Within rev-vdW-DF2 on r²SCAN+rVV10 geometries, a single H2O molecule on freestanding graphene with a pore formed by removing one six-carbon ring and capping each of the 6 edge atoms with one H (remark: r2SCAN+rVV10 missed its lab check on the few such cases measured; partly strain, at r2SCAN+rVV10's lattice constant) is found to have an energy relative to the free gas (at the transition state for passing through) of 1.01 eV and a barrier to pass through the sheet from its physisorption well of 1.29 eV.

Within HSE06-D3(BJ) on r²SCAN+rVV10 geometries, a single NH3 molecule on freestanding monolayer h-BN with a pore formed by removing one N atom and its three neighbors and replacing the 6 edge atoms with O (remark: r2SCAN+rVV10 missed its lab check on the few such cases measured; partly strain, at r2SCAN+rVV10's lattice constant) is found to have an energy relative to the free gas (at the transition state for passing through) of 1.05 eV and a barrier to pass through the sheet from its physisorption well of 1.30 eV.